{"formula": "ZrNb2MoB4", "sg": "R-3m, No. 166", "xc": "r2SCAN", "D(E) averaged from about 0.2 eV below to about 0.2 eV above EF [states/eV per atom]": 0.270}
{"formula": "In2Al3N4P", "sg": "I-4m2, No. 119", "case": "in the unit cell of Ga2Al3N4P", "xc": "PBEsol", "D(E) averaged from about 0.2 eV below to about 0.2 eV above EF [states/eV per atom]": 0.057}
{"formula": "SrPt2SiGe", "sg": "I4mm, No. 107", "xc": "PBEsol+SOC", "D(E) averaged from about 0.2 eV below to about 0.2 eV above EF [states/eV per atom]": 0.534}
{"formula": "Hf2NiSi2", "sg": "C2/m, No. 12", "case": "+2.4% biaxial strain in (001), no Poisson relaxation", "xc": "PBEsol", "D(E) averaged from about 0.2 eV below to about 0.2 eV above EF [states/eV per atom]": 0.544, "energy relative to the unstrained structure [meV per atom]": 20.80, "half-trace of the in-plane stress tensor (compression negative) [GPa]": 8.596}
{"formula": "SrSnZnSb2", "sg": "Cmc2_1, No. 36", "xc": "optPBE-vdW", "D(E) averaged from about 0.2 eV below to about 0.2 eV above EF [states/eV per atom]": 0.138}
{"formula": "Zr2Ta2NbRu", "sg": "C2/m, No. 12", "xc": "PBEsol", "D(E) averaged from about 0.2 eV below to about 0.2 eV above EF [states/eV per atom]": 0.793}
{"formula": "bct Sn", "sg": "I4/mmm", "xc": "LDA", "D(E) averaged from about 0.2 eV below to about 0.2 eV above EF [states/eV per atom]": 0.527, "average vF [10⁵ m/s]": 15.34}
{"formula": "Ag2AuSb4", "sg": "C2/m, No. 12", "case": "biaxially strained by -0.5% in the (001) plane", "xc": "r2SCAN", "D(E) averaged from about 0.2 eV below to about 0.2 eV above EF [states/eV per atom]": 0.496, "energy relative to the unstrained structure [meV per atom]": 0.062, "half-trace of the in-plane stress tensor (compression negative) [GPa]": -0.092}
{"formula": "RuAl3", "sg": "P6_3/mmc, No. 194", "xc": "WC", "D(E) averaged from about 0.2 eV below to about 0.2 eV above EF [states/eV per atom]": 0.262}
{"formula": "Fe3Ni7", "sg": "C2/m, No. 12", "case": "biaxially strained by +1.5% in the (001) plane", "xc": "r2SCAN", "D(E) averaged from about 0.2 eV below to about 0.2 eV above EF [states/eV per atom]": 0.595, "electron spin polarization in an energy window around EF [%]": -53.09, "largest atomic spin magnetic moment [μB]": 3.214, "energy relative to the unstrained structure [meV per atom]": 5.185, "half-trace of the in-plane stress tensor (compression negative) [GPa]": 5.097}
{"formula": "ScTiAg4", "sg": "P4/mmm, No. 123", "xc": "SOGGA", "D(E) averaged from about 0.2 eV below to about 0.2 eV above EF [states/eV per atom]": 0.444, "electron spin polarization in an energy window around EF [%]": 15.54, "largest atomic spin magnetic moment [μB]": 0.418}
{"formula": "TaPd", "sg": "P4/nmm", "xc": "HSE06", "D(E) averaged from about 0.2 eV below to about 0.2 eV above EF [states/eV per atom]": 0.335, "average vF [10⁵ m/s]": 7.214}
{"formula": "YRuIn5", "sg": "P4/mmm, No. 123", "xc": "LDA", "D(E) averaged from about 0.2 eV below to about 0.2 eV above EF [states/eV per atom]": 0.405}
{"formula": "Ba2ScN4", "sg": "I4/mmm, No. 139", "xc": "BLYP", "D(E) averaged from about 0.2 eV below to about 0.2 eV above EF [states/eV per atom]": 1.056}
{"formula": "SrEu4Ag5", "sg": "P4/mmm", "xc": "HSE06", "remark": "doubtful", "D(E) averaged from about 0.2 eV below to about 0.2 eV above EF [states/eV per atom]": 0.554}
{"formula": "TaWCu2Rh2", "sg": "Imm2, No. 44", "xc": "PBEsol", "D(E) averaged from about 0.2 eV below to about 0.2 eV above EF [states/eV per atom]": 0.943}